Crystal  System  Functional  Remark  Ga-Cl distance at the transition state (a bond that the reaction forms) [Å]  Scissile Cl–Cl bond length in the transition-state geometry [Å]
bare GaAs(110)  etch step *GaCl + Cl2(g) → *GaCl-Cl + Cl (on 1 As), where Cl is shared with Ga (Cl2 splitting its Cl-Cl bond; once the site has reacted with 1 Cl2), 1.35 nm² cell  r2SCAN+rVV10  the molecule first splits at other atoms; the saddle covers only a later part of the step  2.95  3.27